Relaxed structures from a DFT study of one N2 molecule in amorphous LaAlO3

They can include metastable forms, forms that only their symmetry keeps from distorting, and reference structures, such as a clean host or a free molecule. Many lattices were held, and may come from another functional. Learned potentials proposed many of the starting structures, and made any amorphous part.

A cell of the film (21 Al, 21 La and 63 O atoms), relaxed in r2SCAN+rVV10:
105
Lattice="11.4109 -0.0648 0.4733 -0.0711 11.2932 -0.0575 0.4808 -0.0543 11.5943" pbc="T T T"
O 3.545 5.189 0.17
O 2.96 8.949 0.166
La 0.439 8.716 0.484
La 7.439 10.766 0.719
O 5.638 9.487 0.766
O 9.564 2.572 0.854
O 5.63 1.417 1.149
Al 1.318 2.518 1.174
La 8.277 4.484 1.4
Al 0.471 5.645 1.543
La 3.927 10.825 1.468
Al 10.008 1.041 1.581
O 1.217 4.105 1.911
O 2.445 1.401 2.011
O 1.512 6.957 2.13
La 3.425 4.924 2.424
O 4.906 6.806 2.392
O 0.603 10.233 2.351
O 11.391 1.587 2.583
O 8.814 0.307 2.673
Al 5.815 2.194 2.728
Al 1.164 0.539 2.899
O 10.399 5.279 2.919
O 10.263 8.068 2.859
O 7.239 3.172 2.99
O 7.841 6.245 3.241
O 4.726 3.396 3.479
Al 9.498 6.652 3.531
Al 2.155 7.659 3.615
O 3.444 8.888 3.632
O 5.2 0.794 3.673
Al 5.038 8.036 3.658
O 6.209 9.398 3.793
Al 11.043 9.19 3.956
Al 9.034 0.141 4.391
O 2.812 6.25 4.4
O 0.853 8.471 4.495
O 1.584 0.462 4.559
La 10.99 3.466 4.636
La 6.403 4.926 4.591
Al 5.905 10.915 4.617
O 2.014 3.59 4.686
O 9.793 9.964 4.878
O 9.906 1.474 5.075
La 3.574 1.988 5.22
O 5.523 7.271 5.181
O 7.536 0.063 5.308
O 9.613 6.843 5.306
O 8.658 4.178 5.431
Al 2.346 5.084 5.6
La 7.704 8.474 5.578
La 2.561 9.915 6.003
O 4.855 10.827 6.036
O 0.728 5.42 6.127
O 5.701 3.086 6.363
Al 8.878 5.609 6.379
La 8.008 2.206 6.753
O 3.59 4.814 6.802
O 7.315 6.251 6.754
La 11.385 0.707 6.972
O 2.472 0.886 6.987
O 10.747 2.978 7.037
La 11.225 7.58 7.066
O 2.505 7.883 7.094
O 0.411 9.84 7.118
O 6.578 9.198 7.523
La 4.943 7.061 7.607
Al 4.807 3.853 7.68
Al 5.447 10.569 7.69
Al 11.299 4.429 7.83
O 9.836 5.454 7.827
O 9.142 8.293 8.029
O 9.222 0.567 8.161
O 6.373 0.603 8.485
O 4.141 9.822 8.58
O 5.534 5.077 8.681
O 0.619 4.001 8.842
O 0.603 6.89 8.842
Al 2.07 7.863 8.793
O 7.936 3.145 8.876
Al 7.653 8.666 8.856
O 4.059 2.908 8.967
Al 7.909 0.292 9.255
La 2.458 1.214 9.303
O 11.613 0.844 9.412
La 7.838 5.418 9.368
O 3.441 7.092 9.569
O 6.643 7.493 9.654
O 1.739 9.371 9.742
La 10.634 9.956 9.708
O 8.075 9.985 9.917
La 2.605 4.781 9.991
La 10.182 2.534 10.117
Al 3.442 9.77 10.209
La 6.068 2.559 10.591
Al 10.984 6.411 10.721
O 8.03 1.17 10.754
O 9.748 5.186 10.82
O 3.816 0.084 10.899
O 1.879 2.675 11.08
O 10.525 8.047 11.203
O 7.04 4.423 11.451
O 0.809 6.068 11.473
La 5.176 7.242 11.598
O 10.567 10.989 11.922

A cell of the film with one added N2 (21 Al, 21 La, 2 N and 63 O atoms), relaxed in r2SCAN+rVV10:
107
Lattice="11.3335 0.2882 -0.0086 0.2871 11.6971 -0.0425 -0.0135 -0.0481 11.3917" pbc="T T T"
O 10.788 7.477 0.008
O 6.32 3.958 0.071
Al 6.631 5.689 0.074
Al 2.449 9.59 0.072
O 0.715 9.875 0.091
O 3.034 7.972 0.424
Al 2.389 3.619 0.483
Al 10.629 9.169 0.472
La 11.083 0.962 0.794
O 8.083 6.34 0.817
O 5.234 1.312 0.886
O 5.432 6.718 0.863
O 1.44 2.253 0.976
O 9.546 2.992 1.032
O 1.503 5.083 0.969
La 10.248 5.286 1.091
O 3.151 10.837 1.086
Al 5.434 3.004 1.285
O 3.819 3.609 1.497
Al 4.097 7.479 1.751
O 9.219 0.464 2.23
La 5.705 10.953 2.157
O 10.464 9.433 2.277
O 7.658 9.738 2.527
O 4.943 8.738 2.643
Al 1.811 5.631 2.683
La 7.205 7.522 2.737
Al 2.453 10.72 2.703
O 6.301 3.08 2.823
Al 9.15 10.589 2.797
O 0.895 0.208 2.907
O 3.354 6.434 2.91
O 0.45 6.68 2.986
La 2.579 1.996 3.098
La 8.717 2.658 3.215
O 9.341 4.97 3.215
O 1.886 9.204 3.348
Al 0.33 8.358 3.398
O 2.036 4.218 3.718
O 3.802 11.322 3.664
O 6.532 0.475 4.056
Al 6.001 2.129 4.3
O 5.967 6.784 4.521
La 4.517 5.035 4.57
O 9.033 10.638 4.599
O 4.367 2.478 4.741
O 8.893 7.44 4.672
Al 9.559 5.739 4.763
O 11.061 9.03 5.04
La 3.877 9.09 4.985
La 0.373 11.641 5.147
O 9.735 1.886 5.21
O 1.687 1.683 5.274
Al 7.345 11.052 5.337
O 7.152 2.793 5.382
Al 9.285 9.036 5.376
O 11.076 5.56 5.602
O 5.644 10.504 5.796
La 1.563 3.891 6.046
O 8.526 5.008 5.999
O 2.888 5.931 5.998
O 2.524 10.771 6.12
Al 8.384 2.016 6.325
O 7.712 9.338 6.265
La 3.679 0.802 6.392
La 7.193 6.758 6.588
O 7.505 0.475 6.771
La 0.66 7.175 6.768
O 2.756 8.258 6.915
O 5.203 5.52 6.969
Al 3.885 6.852 7.275
O 5.257 8.202 7.421
Al 6.265 9.685 7.416
O 11.42 11.915 7.436
N 9.842 9.657 7.462
O 3.246 3.014 7.559
La 10.043 4.725 7.833
O 9.393 7.011 7.774
O 9.079 2.401 7.918
O 0.49 2.609 8.173
O 0.861 5.353 8.209
O 5.654 11.221 8.245
La 1.787 10.152 8.253
Al 6.72 0.684 8.366
Al 10.648 1.59 8.393
N 9.769 10.172 8.446
O 6.102 2.252 8.803
Al 2.121 2.482 8.83
O 2.539 0.772 8.935
La 4.89 4.237 8.861
O 0.777 8.146 8.899
O 3.666 6.474 9.022
O 7.204 9.148 9.011
O 7.548 0.235 9.847
O 6.584 6.172 9.776
La 8.851 7.338 9.913
La 5.094 8.118 10.03
O 3.345 9.838 9.978
O 10.337 1.393 10.084
O 9.397 4.831 10.104
La 1.525 6.41 10.137
O 2.725 3.511 10.158
La 4.277 0.22 10.402
La 8.329 2.629 10.417
Al 7.64 10.288 10.371
O 9.063 9.57 11.138
O 6.077 10.149 11.224

A cell of the film with one added N2 (21 Al, 21 La, 2 N and 63 O atoms), relaxed in r2SCAN+rVV10:
107
Lattice="11.3335 0.2882 -0.0086 0.2871 11.6971 -0.0425 -0.0135 -0.0481 11.3917" pbc="T T T"
O 6.184 3.881 0.039
O 10.869 7.483 0.038
O 0.789 9.797 -0.011
Al 6.549 5.592 0.066
Al 2.536 9.67 0.072
O 3.101 8.036 0.416
Al 10.633 9.169 0.385
Al 2.3 3.705 0.52
La 11.17 1.017 0.675
O 5.37 1.251 0.741
O 5.44 6.726 0.886
O 9.478 2.908 1.028
La 10.184 5.228 1.025
O 1.66 5.279 0.994
O 7.969 5.99 1.022
O 3.234 10.893 1.105
O 1.124 2.619 1.218
Al 5.399 2.924 1.266
O 3.739 3.401 1.471
Al 4.099 7.468 1.752
La 5.746 11.002 2.137
O 10.502 9.411 2.181
O 9.33 0.415 2.253
O 7.699 9.719 2.331
O 4.977 8.759 2.586
O 6.335 3.02 2.745
La 7.189 7.478 2.688
Al 9.185 10.532 2.73
Al 2.507 10.746 2.701
Al 1.861 5.665 2.773
O 0.907 0.186 2.899
O 3.418 6.471 2.998
La 2.462 2.075 3.146
O 0.496 6.681 3.098
La 8.769 2.592 3.156
O 1.985 9.175 3.218
O 9.559 4.823 3.328
Al 0.401 8.385 3.291
O 3.82 11.34 3.7
O 2.109 4.313 3.93
O 6.63 0.515 4.051
Al 6.047 2.167 4.256
O 8.895 7.42 4.5
O 9.053 10.521 4.532
O 5.936 6.963 4.633
O 4.387 2.417 4.652
Al 9.671 5.763 4.792
La 4.044 8.871 4.785
La 4.404 5.006 4.877
O 11.175 9.136 4.912
La 0.281 11.507 5.061
O 1.615 1.505 5.322
O 9.762 1.838 5.252
O 7.17 2.934 5.33
Al 7.442 11.058 5.306
Al 9.415 8.905 5.37
O 11.173 5.659 5.697
O 5.729 10.425 5.654
O 3.129 7.024 5.986
La 3.758 0.585 6.154
La 1.312 3.618 6.217
O 8.645 5.237 6.18
Al 8.365 2.115 6.288
O 2.503 10.429 6.272
O 7.85 9.549 6.404
La 7.264 6.947 6.542
La 0.804 7.279 6.648
O 7.486 0.57 6.717
O 3.332 4.121 6.827
O 5.373 5.683 7.046
O 9.806 8.095 6.952
Al 4.169 6.93 7.379
O 5.167 8.392 7.429
Al 6.243 9.808 7.379
O 10.99 11.723 7.517
O 8.995 2.527 7.887
La 9.995 4.856 8.115
O 5.563 11.328 8.091
Al 6.635 0.761 8.277
O 3.072 1.426 8.253
O 0.379 2.465 8.307
Al 10.393 1.554 8.412
O 0.67 5.615 8.373
La 9.696 9.828 8.429
La 1.798 10.618 8.45
O 0.592 8.659 8.607
O 6.048 2.299 8.807
La 4.7 4.183 8.796
O 7.19 9.33 8.927
O 3.5 6.73 8.963
Al 1.833 2.136 9.283
N 8.964 6.972 9.474
O 7.528 0.17 9.663
O 6.182 5.955 9.778
O 3.407 9.857 9.943
O 10.067 1.18 10.057
La 5.183 8.099 10.109
O 2.555 3.504 10.171
O 9.385 4.481 10.206
La 1.441 6.678 10.247
N 8.235 7.417 10.192
La 4.196 0.334 10.323
O 1.678 0.704 10.295
Al 7.568 10.317 10.411
La 8.144 2.545 10.501
O 9.22 9.814 10.897
O 6.044 10.172 11.236

A cell of the film with one added N2 (21 Al, 21 La, 2 N and 63 O atoms), relaxed in r2SCAN+rVV10:
107
Lattice="11.3335 0.2882 -0.0086 0.2871 11.6971 -0.0425 -0.0135 -0.0481 11.3917" pbc="T T T"
O 10.898 7.547 -0.028
O 0.822 9.899 0.02
Al 6.787 5.824 0.12
Al 2.578 9.727 0.091
O 6.391 4.114 0.239
N 3.886 5.616 0.313
O 3.166 8.109 0.435
Al 10.726 9.228 0.451
O 5.582 1.355 0.621
Al 2.148 3.619 0.561
La 11.133 1.039 0.695
O 8.241 6.43 0.902
O 9.385 3.044 0.995
O 5.673 6.939 0.984
O 1.546 5.208 1.088
La 10.297 5.229 1.091
Al 5.43 2.989 1.23
O 3.248 10.91 1.192
O 3.682 3.195 1.314
O 0.989 2.605 1.354
Al 4.179 7.538 1.764
O 9.251 0.49 2.146
La 5.753 11.058 2.067
O 10.53 9.46 2.257
O 7.683 9.787 2.387
O 4.986 8.842 2.643
Al 9.178 10.616 2.683
O 6.136 3.107 2.834
Al 1.865 5.706 2.8
La 7.255 7.579 2.773
Al 2.487 10.718 2.786
O 0.883 0.158 2.93
O 3.435 6.517 2.969
La 8.637 2.637 3.117
O 0.487 6.715 3.136
La 2.467 2.005 3.186
O 9.424 4.909 3.244
Al 0.366 8.404 3.427
O 1.943 9.182 3.391
O 3.805 11.298 3.794
O 2.161 4.315 3.877
O 6.622 0.548 3.985
Al 5.938 2.14 4.298
O 9.049 10.636 4.487
O 5.93 6.977 4.625
O 8.946 7.45 4.651
O 4.296 2.29 4.753
La 4.467 5.019 4.77
Al 9.641 5.741 4.754
La 4.113 8.856 4.829
O 11.075 9.106 5.085
O 9.686 1.947 5.174
La 11.575 11.83 5.182
O 1.604 1.472 5.344
Al 9.312 9.058 5.314
Al 7.435 11.13 5.274
O 7.031 2.95 5.355
O 11.154 5.645 5.609
O 5.811 10.432 5.702
O 8.606 5.047 6.021
O 3.132 7.054 6.024
La 1.294 3.622 6.134
La 3.654 0.462 6.261
Al 8.312 2.196 6.252
O 7.942 9.433 6.373
O 2.378 10.466 6.507
O 3.328 4.179 6.591
La 7.337 6.828 6.609
O 7.482 0.607 6.659
La 0.788 7.209 6.709
O 5.394 5.618 7.061
Al 4.234 6.92 7.374
O 5.275 8.365 7.416
Al 6.404 9.76 7.398
O 11.003 11.819 7.456
O 9.513 7.097 7.767
O 8.92 2.538 7.881
La 10.05 4.798 7.93
O 5.685 11.277 8.15
O 0.361 2.424 8.173
O 0.894 5.393 8.171
Al 6.741 0.754 8.271
O 3.211 1.789 8.318
Al 10.338 1.564 8.376
La 4.519 3.9 8.454
La 1.369 10.418 8.653
O 6.091 2.287 8.791
O 0.866 8.224 8.754
O 3.604 6.747 8.966
O 7.283 9.23 8.994
Al 1.736 2.157 9.254
O 7.635 0.289 9.689
O 6.73 6.44 9.885
La 8.929 7.464 9.912
O 3.394 9.979 9.947
O 10.125 1.451 10.084
O 9.417 4.927 10.125
La 1.539 6.448 10.116
La 5.187 8.284 10.072
O 1.685 0.709 10.238
O 2.185 3.58 10.2
La 4.225 0.393 10.265
Al 7.727 10.399 10.317
La 8.136 2.663 10.444
N 4.197 5.116 10.735
O 9.203 9.713 11.059
O 6.151 10.272 11.169

A cell of the film (21 Al, 21 La and 63 O atoms), relaxed in r2SCAN+rVV10:
105
Lattice="11.3335 0.2882 -0.0086 0.2871 11.6971 -0.0425 -0.0135 -0.0481 11.3917" pbc="T T T"
Al 6.658 5.713 0.041
O 10.812 7.483 0.029
O 6.309 3.984 0.052
Al 2.484 9.606 0.094
O 0.752 9.891 0.097
O 3.038 7.976 0.432
Al 2.358 3.615 0.484
Al 10.668 9.18 0.466
La 11.078 0.956 0.794
O 8.098 6.359 0.808
O 5.449 6.733 0.843
O 5.264 1.315 0.852
O 1.392 2.276 1.012
O 9.523 3.001 1.024
O 1.5 5.099 0.973
La 10.239 5.29 1.083
O 3.172 10.837 1.134
Al 5.427 3.011 1.261
O 3.801 3.584 1.472
Al 4.107 7.475 1.746
La 5.695 10.954 2.148
O 9.191 0.464 2.183
O 10.48 9.441 2.277
O 7.656 9.719 2.434
Al 1.814 5.639 2.691
La 7.19 7.513 2.723
O 4.941 8.734 2.651
Al 9.132 10.582 2.736
Al 2.45 10.718 2.745
O 6.281 3.089 2.806
O 0.881 0.197 2.929
O 3.372 6.42 2.9
O 0.462 6.694 3.026
La 2.559 1.998 3.108
La 8.702 2.651 3.196
O 9.345 4.952 3.219
Al 0.321 8.37 3.431
O 1.877 9.211 3.411
O 2.039 4.222 3.721
O 3.8 11.318 3.712
O 6.519 0.485 4.045
Al 5.985 2.139 4.284
O 5.969 6.798 4.549
O 8.99 10.618 4.528
La 4.53 5.041 4.584
O 8.876 7.424 4.641
O 4.354 2.48 4.745
Al 9.559 5.724 4.766
La 3.881 9.078 5.025
O 11.025 9.053 5.089
O 9.725 1.89 5.204
La 0.355 11.634 5.186
O 1.677 1.676 5.29
O 7.141 2.829 5.347
Al 9.251 9.025 5.316
Al 7.368 11.075 5.33
O 11.077 5.557 5.607
O 5.717 10.432 5.776
La 1.572 3.899 6.045
O 8.534 4.996 6.015
O 2.905 5.95 5.998
O 2.496 10.774 6.171
Al 8.367 2.058 6.305
La 3.668 0.789 6.391
O 7.86 9.381 6.372
La 7.207 6.744 6.608
O 7.483 0.524 6.732
La 0.625 7.178 6.796
O 5.208 5.509 6.991
O 2.75 8.259 6.976
Al 3.891 6.853 7.295
O 5.289 8.201 7.423
Al 6.339 9.671 7.423
O 11.256 11.782 7.475
O 3.228 2.996 7.567
O 9.454 7.032 7.729
La 10.059 4.704 7.847
O 9.041 2.402 7.918
O 0.459 2.532 8.118
O 0.876 5.331 8.223
O 5.692 11.203 8.224
Al 6.742 0.688 8.344
La 1.721 10.143 8.3
Al 10.585 1.531 8.382
O 6.051 2.219 8.825
Al 2.082 2.455 8.82
O 2.516 0.75 8.937
La 4.866 4.226 8.874
O 0.673 8.14 8.921
O 3.676 6.473 9.042
O 7.245 9.136 9.027
O 6.619 6.198 9.747
O 7.601 0.24 9.804
La 8.924 7.393 9.86
La 5.124 8.136 10.023
O 3.355 9.848 9.988
O 10.336 1.417 10.091
O 9.41 4.841 10.1
O 2.668 3.492 10.154
La 1.533 6.42 10.15
La 4.314 0.233 10.36
La 8.319 2.63 10.424
Al 7.682 10.305 10.353
O 9.137 9.617 11.085
O 6.109 10.178 11.203

A cell of the film with one added N2 (21 Al, 21 La, 2 N and 63 O atoms), relaxed in r2SCAN+rVV10:
107
Lattice="11.9052 0.3517 0.0342 0.347 11.219 -0.4251 0.0254 -0.4114 11.3609" pbc="T T T"
O 6.982 8.994 -0.074
O 9.178 7.177 0.039
Al 7.483 3.209 0.091
La 6.219 6.342 0.103
O 12.005 8.443 0.068
O 2.921 9.724 0.163
O 1.83 1.26 0.381
La 2.349 7.326 0.379
La 1.051 3.586 0.569
Al 3.528 1.447 0.711
O 3.865 3.211 0.714
O 11.239 5.348 0.8
Al 8.438 8.557 0.822
O 7.682 4.684 0.997
O 9.312 10.038 1.141
La 5.168 9.738 1.419
O 7.251 2.262 1.553
O 4.474 7.464 1.627
O 10.352 1.071 1.815
O 2.41 5.147 1.908
La 9.516 5.982 2.019
O 4.144 0.775 2.144
O 7.654 7.64 2.168
La 11.624 9.842 2.188
Al 3.859 4.2 2.279
O 5.504 4.802 2.392
Al 6.946 3.761 2.575
O 1.931 7.988 2.743
O 0.296 2.987 2.796
O 10.926 7.7 3.035
Al 11.077 2.025 3.063
O 6.387 11.054 3.079
La 8.177 0.563 3.161
Al 3.598 7.638 3.191
N 2.655 10.517 3.528
Al 4.937 1.437 3.61
O 3.739 2.985 3.573
O 8.066 4.739 3.63
La 0.927 5.998 3.677
O 4.823 8.738 3.847
O 6.403 2.564 3.944
O 10.082 10.399 3.904
O 0.062 0.489 3.979
La 6.276 6.706 4.032
O 9.667 2.433 4.1
O 3.613 6.242 4.232
N 2.486 10 4.499
La 1.734 2.015 4.62
Al 9.212 3.992 4.771
La 9.791 8.406 5.003
O 10.514 5.106 5.133
O 4.292 0.862 5.175
O 7.503 8.244 5.175
O 1.435 4.375 5.258
La 6.056 10.083 5.386
Al 6.896 2.558 5.647
O 0.398 7.462 5.751
O 7.429 0.921 6.034
La 3.809 4.683 5.969
O 8.169 3.664 6.141
La 10.37 0.746 6.16
Al 11.831 4.501 6.217
O 5.831 6.037 6.33
O 11.822 2.781 6.471
Al 4.355 1.639 6.748
O 5.549 2.922 6.707
O 2.787 2.356 6.796
O 9.727 10.006 6.78
O 0.6 -0.181 7.025
La 1.916 9.123 6.987
O 4.242 9.364 7.1
Al 11.731 7.138 7.288
O 9.954 7.357 7.42
La 8.045 5.729 7.553
O 11.922 5.462 7.655
O 3.133 5.851 7.792
O 4.992 0.505 7.917
Al 9.278 8.905 8.046
La 5.02 7.291 8.238
O 9.669 1.589 8.258
O 7.573 8.545 8.288
La 1.219 1.651 8.362
La 7.327 1.383 8.483
O 0.558 7.756 8.557
Al 4.448 10.649 8.634
O 2.665 10.67 8.873
O 9.391 4.515 8.967
Al 9.983 2.933 9.336
O 3.329 3.307 9.347
Al 2.948 5.027 9.345
O 6.675 6.043 9.257
O 10.067 9.143 9.587
O 5.264 9.421 9.573
O 7.798 10.967 9.641
Al 6.995 9.411 9.716
O 11.633 3.01 9.908
Al 11.755 8.924 9.967
La 11.037 5.877 10.087
O 6.22 2.957 10.26
O 1.504 5.144 10.336
O 4.097 6.037 10.287
O 0.363 10.201 10.274
Al 4.526 2.592 10.362
O 4.313 0.816 10.475
O 8.873 2.275 10.561
Al 2.068 10.481 10.562
La 9.613 0.086 11.108

A cell of the film with one added N2 (21 Al, 21 La, 2 N and 63 O atoms), relaxed in r2SCAN+rVV10:
107
Lattice="11.9052 0.3517 0.0342 0.347 11.219 -0.4251 0.0254 -0.4114 11.3609" pbc="T T T"
O 6.944 8.977 -0.09
O 11.998 8.452 0.039
Al 7.527 3.204 0.073
O 9.199 7.183 0.058
O 2.964 9.614 0.094
La 6.169 6.349 0.173
O 1.976 1.215 0.316
Al 3.683 1.549 0.453
O 3.886 3.349 0.479
La 2.308 7.302 0.497
La 1.032 3.515 0.636
O 11.276 5.353 0.849
Al 8.391 8.533 0.821
O 7.638 4.685 0.994
O 9.244 10.018 1.159
La 5.162 9.698 1.411
O 7.339 2.265 1.549
O 4.519 0.841 1.761
O 4.4 7.434 1.793
O 10.406 0.975 1.909
O 2.388 5.11 1.958
La 9.479 5.953 2.013
O 7.547 7.596 2.123
Al 3.844 4.14 2.175
La 11.518 9.742 2.22
N 2.055 10.68 2.241
O 5.467 4.764 2.407
Al 6.941 3.748 2.565
O 0.297 2.92 2.835
N 3.004 10.875 2.8
O 1.825 8.01 2.876
O 10.844 7.616 3.081
O 6.341 11.013 3.062
La 8.143 0.558 3.182
Al 11.074 1.975 3.155
O 3.647 2.801 3.31
Al 3.491 7.682 3.336
Al 4.922 1.409 3.467
O 8.045 4.726 3.647
La 0.894 5.918 3.752
O 6.367 2.545 3.892
O 10.015 10.343 3.928
O 4.675 8.81 3.965
O 9.636 2.417 4.126
La 6.158 6.67 4.082
O 11.929 0.844 4.198
O 3.505 6.296 4.412
La 1.767 1.959 4.708
Al 9.193 3.978 4.8
La 9.72 8.358 5.046
O 4.261 0.915 5.088
O 10.525 5.044 5.195
O 7.441 8.188 5.152
La 6.048 10.102 5.348
O 1.446 4.302 5.353
Al 6.853 2.572 5.601
O 0.34 7.399 5.743
O 7.446 0.951 5.968
La 10.36 0.679 6.163
O 8.122 3.664 6.154
La 3.741 4.753 6.245
Al 11.825 4.437 6.302
O 5.785 6.035 6.407
O 11.807 2.718 6.556
O 5.497 2.946 6.638
O 0.921 10.85 6.572
Al 4.366 1.615 6.692
O 9.564 10.011 6.793
O 2.754 2.174 6.923
La 2.008 8.958 6.853
O 4.303 9.378 7.081
Al 11.69 7.128 7.306
O 9.914 7.353 7.458
La 8.018 5.669 7.63
O 11.926 5.464 7.699
O 5.118 0.449 7.762
O 3.053 6.249 7.825
Al 9.246 8.905 8.09
O 9.762 1.544 8.317
La 5.115 7.433 8.33
La 7.404 1.334 8.433
La 1.118 1.411 8.387
O 7.543 8.56 8.373
O 0.546 7.795 8.51
Al 4.466 10.706 8.507
O 2.692 10.57 8.818
O 3.708 3.764 9
O 9.449 4.492 8.983
Al 2.97 5.302 9.338
O 6.67 5.999 9.334
Al 10.047 2.917 9.374
O 10.088 9.19 9.591
O 5.288 9.621 9.604
O 7.854 11.02 9.69
Al 7.004 9.504 9.768
Al 11.785 8.959 9.938
O 11.694 2.983 9.962
O 4.228 1.06 10.111
Al 4.597 2.809 10.111
La 11.086 5.874 10.126
O 6.332 2.931 10.178
O 4.079 6.298 10.334
O 0.414 10.23 10.267
O 1.568 5.134 10.366
Al 2.144 10.418 10.527
O 8.976 2.292 10.629
La 9.653 0.098 11.169

A cell of the film with one added N2 (21 Al, 21 La, 2 N and 63 O atoms), relaxed in r2SCAN+rVV10:
107
Lattice="11.9052 0.3517 0.0342 0.347 11.219 -0.4251 0.0254 -0.4114 11.3609" pbc="T T T"
Al 7.439 3.009 0.02
La 6.088 6.323 0.201
O 6.782 8.949 0.19
O 4.153 0.841 0.269
La 2.219 7.195 0.284
O 2.491 9.808 0.405
La 1.005 3.71 0.483
O 11.616 6.07 0.583
O 1.489 1.276 0.691
O 7.627 4.592 0.719
N 10.477 8.287 0.658
N 11.372 8.932 0.823
O 8.932 10.237 1.018
O 3.644 3.146 1.163
La 4.826 10.028 1.167
Al 3.037 1.51 1.475
O 4.352 7.651 1.526
O 7.415 2.246 1.611
La 9.568 5.648 1.622
Al 7.937 8.912 1.591
O 10.457 1.075 1.843
O 7.75 7.183 1.847
O 2.325 5.262 1.884
O 11.302 3.963 2.346
O 5.549 4.785 2.284
La 0.724 10.383 2.34
Al 6.944 3.715 2.545
Al 3.811 4.466 2.573
Al 10.91 2.377 2.916
O 3.197 0.687 2.978
O 10.449 7.082 3.129
O 2.044 8.309 3.135
O 5.76 0.133 3.16
La 8.171 0.568 3.174
Al 3.663 7.594 3.154
O 7.848 9.448 3.303
O 8.167 4.696 3.459
La 0.614 5.829 3.528
O 0.265 1.189 3.757
Al 4.803 1.506 3.78
O 3.78 3.094 3.789
O 3.836 5.971 3.892
O 10.82 10.49 3.869
O 6.336 2.677 3.999
La 6.434 6.6 4.074
O 4.796 8.597 4.072
O 9.656 2.44 4.175
Al 9.245 4.072 4.734
La 9.744 8.532 4.703
La 1.982 1.845 5.02
O 1.5 4.257 5.123
La 6.329 10.021 5.07
O 10.623 4.997 5.22
O 0.326 7.427 5.206
O 4.418 0.82 5.396
O 7.61 7.81 5.5
Al 6.978 2.577 5.656
La 2.145 9.068 5.733
O 7.597 0.928 5.752
La 3.969 4.484 5.898
La 10.478 0.901 6.057
O 8.135 3.83 6.062
Al 11.989 4.525 6.229
O 5.737 5.91 6.326
O 1.004 -0.079 6.37
O 11.992 2.851 6.711
O 9.161 10.254 6.827
O 5.751 2.721 6.904
Al 11.787 7.417 6.866
Al 4.526 1.486 7.027
O 4.047 9.043 7.075
O 2.975 2.247 7.154
O 10.048 7.543 7.159
O 0.279 5.457 7.377
La 8.022 5.875 7.53
O 0.692 8.483 7.527
O 3.35 5.221 7.895
O 5.118 0.173 8.02
Al 9.253 8.939 7.976
O 9.81 1.657 8.126
La 4.843 6.997 8.278
La 7.526 0.948 8.376
Al 4.408 10.192 8.377
La 1.233 1.486 8.508
O 7.758 8.238 8.588
O 9.477 4.609 8.959
O 2.939 10.886 9.033
Al 12.112 9.219 9.192
Al 9.953 2.959 9.299
O 6.581 5.937 9.285
O 10.36 9.177 9.326
Al 3.147 4.53 9.478
La 11.393 5.895 9.637
O 5.251 9.199 9.557
O 7.854 10.702 9.689
O 3.244 2.788 9.848
O 11.595 3.083 9.924
Al 6.997 9.18 9.877
O 0.483 10.436 9.899
O 0.835 7.521 10.03
O 1.589 4.836 10.16
O 8.836 2.125 10.426
O 6.042 2.389 10.421
O 4.02 5.788 10.411
Al 2.104 10.638 10.584
Al 4.43 2.078 10.936
La 9.648 -0.098 11.168

A cell of the film with one added N2 (21 Al, 21 La, 2 N and 63 O atoms), relaxed in r2SCAN+rVV10:
107
Lattice="11.9052 0.3517 0.0342 0.347 11.219 -0.4251 0.0254 -0.4114 11.3609" pbc="T T T"
O 9.232 7.362 -0.158
O 6.723 8.727 -0.214
O 4.342 0.89 0.206
Al 7.542 2.967 0.196
La 6.048 6.258 0.199
La 2.135 7.274 0.437
O 2.655 9.87 0.385
O 1.635 1.375 0.497
La 0.952 3.735 0.736
Al 8.207 8.486 0.73
O 11.86 6.21 0.826
O 7.616 4.55 0.885
O 3.749 3.168 1.147
N 11.608 9.016 1.059
La 4.997 10.003 1.112
O 8.614 10.16 1.085
Al 3.151 1.5 1.373
N 10.612 8.743 1.501
La 9.513 5.808 1.632
O 4.403 7.697 1.634
O 7.394 2.197 1.76
O 10.359 0.952 1.939
O 2.379 5.241 1.971
O 7.533 7.401 1.97
O 10.968 3.981 2.206
O 5.566 4.808 2.382
Al 6.964 3.732 2.639
Al 3.842 4.437 2.623
La 0.736 10.511 2.631
Al 10.802 2.389 2.844
O 3.393 0.711 2.884
O 6.16 11.17 3.026
O 1.905 8.119 3.087
Al 3.579 7.57 3.186
La 8.131 0.489 3.278
O 0.508 1.578 3.297
O 10.37 6.964 3.367
O 8.131 4.75 3.568
La 0.566 5.777 3.61
Al 4.823 1.478 3.832
O 3.785 3.106 3.854
O 10.549 10.594 3.866
O 3.852 5.982 3.956
La 6.395 6.705 3.981
O 6.348 2.623 4.068
O 9.659 2.394 4.213
O 4.451 8.642 4.269
Al 9.263 4.051 4.754
O 7.49 8.56 4.765
La 9.8 8.588 4.781
O 1.294 10.836 4.931
La 1.949 1.852 5.033
O 1.517 4.28 5.278
O 10.694 4.858 5.268
O 0.31 7.33 5.308
La 5.917 10.072 5.346
O 4.342 0.957 5.484
Al 6.987 2.585 5.728
La 2.137 8.897 5.678
La 3.978 4.586 5.92
O 7.598 0.952 5.963
O 8.182 3.803 6.117
La 10.311 0.866 6.241
O 5.859 6.128 6.313
Al 11.995 4.454 6.37
O 0.157 2.391 6.822
O 9.509 10.208 6.781
O 5.755 2.861 6.956
Al 11.719 7.332 6.972
O 4.049 9.258 7.019
Al 4.481 1.685 7.099
O 2.949 2.462 7.145
O 9.936 7.48 7.113
O 12.011 5.727 7.588
O 0.642 8.441 7.575
La 8.027 5.715 7.682
O 3.358 5.397 7.915
Al 9.242 8.933 7.943
O 5.024 0.361 8.102
O 9.658 1.711 8.23
O 7.575 8.338 8.234
La 4.87 7.125 8.278
Al 4.275 10.371 8.38
La 7.405 1.148 8.551
La 1.431 2.067 8.876
O 9.352 4.499 9.119
O 6.472 5.869 9.269
O 10.303 9.062 9.34
Al 12.065 9.111 9.258
O 2.429 -0.19 9.406
Al 9.914 2.897 9.487
Al 3.18 4.66 9.504
O 5.153 9.345 9.477
Al 6.899 9.202 9.624
O 7.881 10.643 9.589
O 3.645 2.94 9.718
La 11.197 5.927 9.927
O 1.542 4.441 10.045
O 0.808 7.385 10.049
O 0.414 10.261 10.086
O 11.481 3.078 10.194
O 6.235 2.399 10.465
O 3.923 5.931 10.486
O 8.901 1.987 10.634
Al 2.058 10.629 10.574
La 9.964 10.966 10.831
Al 4.596 2.149 10.944
